Simulation summary

AlB2-type MnB2, neutral H_i center, Mn-rich environment, 24 atoms per supercell
functional: GGA-PBEsol
formation energy: 2.00 eV